Compound & Space group & System & Theory & Computed smallest direct gap [eV] \\
\hline
Zn2HfSnO6 & R3, No. 146 & +1% uniaxial strain along [11-20], other dimensions held & HSE06@PBE & 4.476 \\
MgLa2O4 & I4/mmm, No. 139 & - & HSE06@PBE & 4.375 \\